First-principles data

An O atom (bonded to C, and to Al of the surface; one of 2 alike) of intact adsorbed CO2 on adsorbate-free Al(111) (adsorbate coverage of 0.91 per nm²) was studied in RPBE ΔSCF on r2SCAN+rVV10 geometries (remark: its lab check passed, but had no case like this; at best metastable, as a reacted form is lower), where its O 1s binding energy (referenced to the Fermi level, calibrated to one measured line) equals 531.08 eV.

Within r²SCAN, Pca2₁ Hf0.5Zr0.5O2 with Sr on 6.25% and Ta on 12.5% of the cation sites (at zero stress, single quasirandom Hf13Zr13Ta4Sr2O64 supercell without domain walls, tensor axes: 1 long axis, 3 along P (P = 0 in fluorite)) (remark: not checked against measurements) is found to have an elastic constant C11 of 293 GPa, an elastic constant C22 of 369 GPa, an elastic constant C33 of 380 GPa, an elastic constant C23 of 128 GPa, an elastic constant C13 of 92 GPa and an elastic constant C12 of 116 GPa.

Within PBEsol ΔSCF on HSE06 geometries, an N atom (bonded to 4 Si at 1.82 to 2.02 Å; 4.6 Å from the defect's centre; 5.5 Å into the amorphous Si3N4 from the interface at the N face (000-1) of GaN) at an N vacancy (charge +3; 5.1 Å into the amorphous Si3N4 from the interface at the Ga face (0001) of GaN) in a stack of GaN with Si3N4 films on its polar faces (remark: atoms' shifts narrowly missed their lab check; one small model of the interface; includes a wider rearrangement of the stack; a lower structure may be missing) is found to have a N 1s core-level shift relative to the same atom in the defect-free structure of 1.83 eV, a N 1s chemical shift due to initial-state effects, relative to the same atom in the defect-free system of 2.25 eV and a final-state contribution to the N 1s core-level shift relative to the same atom without the defect of -0.42 eV.

Within ωB97M-V//ωB97X-D3(BJ), Rh(hfac)(CO)2 + HCl → RhH(hfac)Cl(CO)2 (gas phase, oxidative addition) (hfac: hexafluoroacetylacetonate) (remark: this method missed its lab check on transition metals' reaction enthalpies) is found to have a ΔH_rxn at 298 K of 20.5 kJ/mol, a Δ_rG(100 °C, 1 bar) of 74.3 kJ/mol, a Δ_rG(200 °C, 1 bar) of 89.1 kJ/mol, a Δ_rG(300 °C, 1 bar) of 103.8 kJ/mol and a Δ_rG(400 °C, 1 bar) of 118.5 kJ/mol.